Computed values

- 4H-SiC (P6₃mc), Ge atom occupying a C lattice site, 4H polytype, hexagonal (h) C site, charge +1, 1 unpaired electron, no free-carrier scattering, 1e20 defects/cm³, averaged over directions: HSE06 (partly with r²SCAN force constants) + T-matrix and Boltzmann transport (remark: the same calculation in r2SCAN missed its lab check on dopants that give free carriers; the defect's scattering is probably a little low; leaves out scattering by the defect's spin or reorientation; rough, as its electronic state depends on the k-points; the force constants are rough) lattice thermal conductivity at 300 K (free paths limited by boundaries to 20 nm) 22.9 W/(m K), lattice thermal conductivity at 300 K (free paths limited by boundaries to 100 nm) 43.7 W/(m K), lattice thermal conductivity at 300 K (free paths limited by boundaries to 1000 nm) 68.9 W/(m K)